Calculated properties

Calculations on a C atom (in C2H6Al; bonded to 3 H and Al) of reacted AlMe3 (split into C2H6Al (on Ga and O) and CH3 (on Ga)) on clean β-Ga₂O₃(010) slab (coverage 0.73 per nm²) with HSE06 ΔSCF on r2SCAN+rVV10 geometries (remark: not checked against measurements; the surface is metastable, as it has a lower form; other products may be lower) yield a C 1s CLS (reference: C bonded to 3 H and Al in TMAl gas) of 0.03 eV. With r2SCAN ΔSCF on r2SCAN+rVV10 geometries, we obtain for a C atom (in C9H24N3Ti; bonded to 3 H and N; C-N 1.47 Å; one of 2 alike) of reacted Ti(NEtMe)4 (split into C9H24N3Ti (on Si and Ti) and C3H8N (on Ti)) on bare (001) surface of C54-TiSi₂ (coverage 0.64 per nm²) (remark: not checked against measurements; the thin slab distorts; the surface is metastable, as it has a lower form; other products may be lower) a core-level C 1s binding-energy shift (relative to C bonded to 3 H and N in gaseous Ti(NEtMe)4, a mean over 4 such atoms, after adding the adsorbate-free surface's work function) of -1.51 eV, an initial-state part of the C 1s shift (relative to C bonded to 3 H and N in gaseous Ti(NEtMe)4, a mean over 4 such atoms, after adding the adsorbate-free surface's work function) of 0.47 eV and a final-state (screening) part of the C 1s shift (relative to C bonded to 3 H and N in gaseous Ti(NEtMe)4, a mean over 4 such atoms, after adding the adsorbate-free surface's work function) of -1.98 eV. With HSE06 ΔSCF on r2SCAN geometries, we obtain for Rh on C's site in C in Fd-3m (charge +1, atom: C with 4 C at 1.50 to 1.56 Å and 1 Rh at 2.57 Å, 2.6 Å from the defect) (remark: such values missed their lab check; one k-point can split like atoms by about 0.3 eV) an EB(C 1s) − EB(C 1s, perfect crystal) of 0.86 eV. Calculations on a C atom (bonded to O and 2 C) of intact adsorbed acetone on bare anatase TiO2(101) (coverage 0.86 per nm²) with r2SCAN ΔSCF on r2SCAN+rVV10 geometries (remark: not checked against measurements; less sure, as electrons probably drifted into a level that the hole pulls down) yield a core-level C 1s binding-energy shift (relative to C bonded to O and 2 C in gaseous acetone) of 0.13 eV and a final-state (screening) part of the C 1s shift (relative to C bonded to O and 2 C in gaseous acetone) of -1.82 eV. Calculations on a C atom (bonded to 3 H and C; one of 4 alike) of intact adsorbed Zr(NEtMe)4 on bare Ru(0001) (coverage 0.63 per nm²) with r2SCAN ΔSCF on r2SCAN+rVV10 geometries (remark: not checked against measurements) yield a core-level C 1s binding-energy shift (relative to C bonded to 3 H and C in gaseous Zr(NEtMe)4, after adding the adsorbate-free surface's work function) of -0.32 eV, an initial-state part of the C 1s shift (relative to C bonded to 3 H and C in gaseous Zr(NEtMe)4, after adding the adsorbate-free surface's work function) of 1.92 eV and a final-state (screening) part of the C 1s shift (relative to C bonded to 3 H and C in gaseous Zr(NEtMe)4, after adding the adsorbate-free surface's work function) of -2.24 eV. Calculations on a C atom (in C12H33HfN4; bonded to 3 H and C; one of 4 alike) of reacted Hf(NEtMe)4 (turned into C12H33HfN4 (with H from the slab, on O)) on β-Si3N4(0001) with 6.0 OH and 6.0 NH per nm² (coverage 0.67 per nm²) with r2SCAN ΔSCF on r2SCAN+rVV10 geometries (remark: not checked against measurements; the surface is metastable, as it has a lower form; other products may be lower) yield a C 1s XPS chemical shift with respect to C bonded to 3 H and one C in gaseous tetrakis(ethylmethylamido)hafnium of 0.30 eV, a C 1s initial-state shift with respect to C bound to 3 H and C in the gas-phase Hf(NEtMe)4 molecule of 1.01 eV and a relaxation part of the C 1s core-level binding-energy shift relative to C with 3 H and C neighbors in isolated gas-phase tetrakis(ethylmethylamino)hafnium of -0.71 eV. Calculations on a C atom (in C2F3O2; bonded to 2 O and C) of reacted CF3COOH (split into C2F3O2 (on Cu) and H (on O)) on clean Cu₂O(111) (coverage 0.81 per nm²) with HSE06 ΔSCF on r2SCAN+rVV10 geometries (remark: not checked against measurements; another termination may be more stable; the surface is metastable, as it has a lower form; includes a rearrangement of the slab; other products may be lower; less sure, as electrons probably drifted into a level that the hole pulls down) yield a C 1s core-level shift with respect to C bound to 2 O and another C in gaseous CF₃COOH of -3.04 eV. With r2SCAN ΔSCF on r2SCAN+rVV10 geometries, we obtain for a C atom (in C5H7CuO2; bonded to O and 2 C; one of 2 alike) of the adsorbed product of the step Cu(acac)2 → Cu(acac)* + acac* on clean Al(111) (coverage 0.91 per nm²) (remark: not checked against measurements; the product may have lower forms; a charge-transfer final state, so the main line may lie higher) a XPS chemical shift of C 1s vs. C bonded to 4 H in CH₄(g) (adsorbate-free surface work function added) of -0.75 eV and a final-state (FS) term of the C 1s CLS (ref. C bound to 4 H in CH₄ gas, adsorbate-free surface WF added) of -4.76 eV. Calculations on a C atom (in C12H29N3Ta; bonded to 3 H and C; 4.4 Å above the adsorbate-free surface's top heavy atom; one of 5 alike) of reacted Ta(NtBu)(NEt2)3 (split into C12H29N3Ta (on Si) and C4H10N (on Si)) on unpassivated silicon (100) in the p(2×2) tilted-dimer structure (coverage 0.42 per nm²) with PBEsol ΔSCF on r2SCAN+rVV10 geometries (remark: not checked against measurements; other products may be lower) yield a core-level C 1s binding-energy shift (relative to C bonded to 3 H and C in gaseous Ta(NtBu)(NEt2)3, a weighted mean over 9 such atoms) of 0.62 eV. Calculations on a C atom (in C5H5Mg; bonded to H, 2 C and Mg; one of 5 alike) of reacted MgCp2 (split into C5H5Mg (on Pd) and C5H5 (on Pd)) on clean Pd(111) (coverage 0.95 per nm²) with RPBE ΔSCF on r2SCAN+rVV10 geometries (remark: not checked against measurements; other products may be lower; a charge-transfer final state, so the main line may lie higher) yield a core-level C 1s binding-energy shift (relative to C bonded to H, 2 C and Mg in gaseous MgCp2, after adding the adsorbate-free surface's work function) of -0.75 eV. With PBEsol ΔSCF on HSE06 geometries, we obtain for a C atom (bonded to 1 C at 1.64 Å and 3 Si at 1.91 to 1.94 Å; 1.5 Å from the defect's centre; 1.3 Å into the 4H-SiC from the interface at the Si face (0001) of 4H-SiC) at a regular C-C bond with added NH (charge 0; 0.1 Å into the 4H-SiC from the interface at the Si face (0001) of 4H-SiC) in a stack of atomistic model 4 of SiO₂ on the basal planes of 4H-SiC (remark: atoms' shifts narrowly missed their lab check; one small model of the interface; a bond of the stack has broken; the named bond stays whole, and another breaks) a C 1s chemical shift relative to the same atom in the absence of the defect of -0.09 eV, a C 1s binding-energy shift excluding final-state screening, vs. the same atom with no defect of -0.09 eV and a final-state (screening) contribution to the C 1s binding energy shift relative to the same atom in the defect-free structure of 0.00 eV. Calculations on a C atom (bonded to 2 H, O and C) of intact adsorbed EtOH on clean Pt(111) (coverage 0.94 per nm²) with RPBE ΔSCF on r2SCAN+rVV10 geometries (remark: not checked against measurements) yield a core-level C 1s binding-energy shift (relative to C bonded to 2 H, O and C in gaseous EtOH, after adding the adsorbate-free surface's work function) of -0.99 eV. Calculations on a C atom (bonded to H and 2 C; one of 3 alike) of intact adsorbed MgCp2 on fluorinated monoclinic HfO2(-111), with 18.3 F per nm² (coverage 0.76 per nm²) with HSE06 ΔSCF on r2SCAN+rVV10 geometries (remark: not checked against measurements; the surface is metastable, as it has a lower form; partly dissociated, with a bond stretched by over 18%; a bond of the surface opens; less sure, as electrons probably drifted into a level that the hole pulls down) yield a C 1s core-level shift with respect to C bound to H, 2 C and Mg in gas-phase magnesocene of 1.18 eV. With PBEsol ΔSCF on r2SCAN+rVV10 geometries, we obtain for a C atom (in C5H5Co; bonded to H, 2 C and Co; one of 5 alike) of the adsorbed product of the step Co(C5H5)(CO)* → Co(C5H5)* + CO* (earlier: CoCp(CO)2 dissociates at its bond to CO) on clean Rh(111) (coverage 1.01 per nm²) (remark: not checked against measurements; may be in another magnetic state; the product may have lower forms) a core-level C 1s binding-energy shift (relative to C bonded to H, 2 C and Co in gaseous CoCp(CO)2, after adding the adsorbate-free surface's work function) of -1.72 eV. With r2SCAN ΔSCF, we obtain for the beryllium–hydrogen complex (Be_Si–Hᵢ) in 4H-SiC (4H polytype, charge -1, on the Si site with 4 C at 1.89 to 1.90 Å, atom: C with 1 H at 1.08 Å and 3 Si at 1.86 Å, 1.1 Å from the defect) (remark: such values missed their lab check; it made C-H's shift too negative) a C 1s XPS chemical shift vs. the equivalent site in the defect-free crystal of -0.23 eV and a C 1s core-level binding energy shift relative to the average over C sites in the perfect crystal of -0.25 eV. Calculations on a C atom (in C5HF6O2, which has no bond to the surface; bonded to 3 F and C; one of 2 alike) of reacted hexafluoroacetylacetone (enol) (split into C5HF6O2 (with no bond to the surface) and H (on N)) on amorphous Si2N2O with 1.7 NH2, 3.4 OH and 3.4 NH per nm² (coverage 0.85 per nm²) with HSE06 ΔSCF on r2SCAN+rVV10 geometries (remark: not checked against measurements; one small patch, and a learned potential made the glass; the surface is metastable, as it has a lower form; other products may be lower) yield a core-level C 1s binding-energy shift relative to C bonded to 3 F and C in gaseous Hhfac, a mean over 2 such atoms of -2.41 eV. With r2SCAN ΔSCF on r2SCAN+rVV10 geometries, we obtain for a C atom (bonded to 3 H and Al) of intact adsorbed AlMe3 on partially F-terminated AlN(0001) (three F to every four top Al atoms) (coverage 1.00 per nm²) (remark: not checked against measurements; the slab has an unscreened polarization field; a bond of the surface opens) a C 1s CLS (reference: C bonded to 3 H and Al in TMAl gas) of -0.26 eV, an initial-state term of the carbon 1s core-level shift (CLS), taking carbon bonded to 3 H and Al in an isolated Al(CH₃)₃ molecule as zero of 0.57 eV and a final-state relaxation contribution to the C 1s BE shift with respect to the C atom bonded to 3 H and Al in the gas-phase trimethylaluminium molecule of -0.83 eV. With r2SCAN ΔSCF on r2SCAN+rVV10 geometries, we obtain for a C atom (in a molecule with no bond to the surface; bonded to 2 H, C and P) of intact adsorbed BuPO3H2 on (101) face of alpha-cristobalite SiO₂ with 2.4 O-bound trimethylsilyl groups and 2.4 OH groups per square nanometre (coverage 0.61 per nm²) (remark: not checked against measurements; one of several forms of this termination) a core-level C 1s binding-energy shift (relative to C bonded to 2 H, C and P in gaseous BuPO3H2) of -0.89 eV, an initial-state part of the C 1s shift (relative to C bonded to 2 H, C and P in gaseous BuPO3H2) of -0.13 eV and a final-state (screening) part of the C 1s shift (relative to C bonded to 2 H, C and P in gaseous BuPO3H2) of -0.76 eV. Calculations on a C atom (in C6H17HfN2O; bonded to 3 H and C; one of 2 alike) of the adsorbed product of the step O-Hf(NEtMe)3* + H2O → O-Hf(NEtMe)2(OH)* + HNEtMe (earlier: Hf(NEtMe)4 binds at O-H and loses NEtMe as HNEtMe) on hydroxylated monoclinic ZrO₂(001) surface (7.5 bridging OH/nm²) (coverage 0.93 per nm²) with PBEsol ΔSCF on r2SCAN+rVV10 geometries (remark: not checked against measurements; the product may have lower forms) yield a C 1s XPS chemical shift with respect to C bonded to 3 H and one C in gaseous tetrakis(ethylmethylamido)hafnium of -0.66 eV. With r2SCAN ΔSCF on r2SCAN+rVV10 geometries, we obtain for a C atom (in CO; bonded to O, and to 3 Ir of the surface) of the adsorbed product of the step CCTBA → CO* + C11H10Co2O5* (CCTBA dissociates at its Co-C bond) on bare Ir(111) (coverage 0.98 per nm²) (remark: not checked against measurements; the product may have lower forms) a core-level C 1s binding-energy shift (relative to C bonded to O and Co in gaseous CCTBA, a mean over 6 such atoms, after adding the adsorbate-free surface's work function) of -2.22 eV, an initial-state part of the C 1s shift (relative to C bonded to O and Co in gaseous CCTBA, a mean over 6 such atoms, after adding the adsorbate-free surface's work function) of 0.58 eV and a final-state (screening) part of the C 1s shift (relative to C bonded to O and Co in gaseous CCTBA, a mean over 6 such atoms, after adding the adsorbate-free surface's work function) of -2.80 eV. With r2SCAN ΔSCF on r2SCAN+rVV10 geometries, we obtain for a C atom (in C8H20N2Si; bonded to 2 H, N and C; C-N 1.49 Å, C-C 1.52 Å) of reacted SiH2(NEt2)2 (split into C8H21N2Si (on Mo) and H (on Mo)) on bare Mo(110) (coverage 0.65 per nm²) (remark: not checked against measurements; other products may be lower) a core-level C 1s binding-energy shift (relative to C bonded to 2 H, N and C in gaseous SiH2(NEt2)2, after adding the adsorbate-free surface's work function) of -0.62 eV, an initial-state part of the C 1s shift (relative to C bonded to 2 H, N and C in gaseous SiH2(NEt2)2, after adding the adsorbate-free surface's work function) of 1.50 eV and a final-state (screening) part of the C 1s shift (relative to C bonded to 2 H, N and C in gaseous SiH2(NEt2)2, after adding the adsorbate-free surface's work function) of -2.12 eV. With RPBE ΔSCF on r2SCAN+rVV10 geometries, we obtain for a C atom (bonded to 2 H, N and C; one of 4 alike) of intact adsorbed Hf(NEtMe)4 on bare cubic TaN(100), distorted (coverage 0.65 per nm²) (remark: not checked against measurements; the thin slab distorts; the surface is metastable, as it has a lower form; the slab is probably too thin, so it may be 0.4 eV off; the hole is probably overscreened in this small cell) a core-level C 1s binding-energy shift (relative to C bonded to 2 H, N and C in gaseous Hf(NEtMe)4, after adding the adsorbate-free surface's work function) of -1.04 eV. Calculations on a C atom (in CH3O; bonded to 3 H and O) of the adsorbed product of the step MeOH → OMe* + H* (MeOH dissociates at a bond to H) on W(110) surface with a 1/2 ML (2×1) oxygen overlayer in threefold sites (coverage 0.88 per nm²) with r2SCAN ΔSCF on r2SCAN+rVV10 geometries (remark: not checked against measurements; the product may have lower forms) yield a core-level C 1s binding-energy shift (relative to C bonded to 3 H and O in gaseous MeOH, after adding the adsorbate-free surface's work function) of -1.31 eV, an initial-state part of the C 1s shift (relative to C bonded to 3 H and O in gaseous MeOH, after adding the adsorbate-free surface's work function) of 1.45 eV and a final-state (screening) part of the C 1s shift (relative to C bonded to 3 H and O in gaseous MeOH, after adding the adsorbate-free surface's work function) of -2.76 eV. Calculations on a C atom (in C2H5O; bonded to 3 H and C) of reacted EtOH (split into C2H5O (on Al) and H (on O)) on bare non-crystalline Al₂O₃ (coverage 0.90 per nm²) with r2SCAN ΔSCF on r2SCAN+rVV10 geometries (remark: not checked against measurements; one small patch, and a learned potential made the glass; other products may be lower) yield a ΔBE C 1s (ref. C bonded to 3 H and C in gas-phase EtOH) of -0.79 eV, an initial-state part of the C 1s shift (relative to C bonded to 3 H and C in gaseous EtOH) of 0.13 eV and a final-state (screening) part of the C 1s shift (relative to C bonded to 3 H and C in gaseous EtOH) of -0.92 eV.